Q: What does r2SCAN give for AuAgHf₆ [P4/mmm, tetragonal]?
A: The shear modulus is 55 GPa and the tensile modulus is 143 GPa.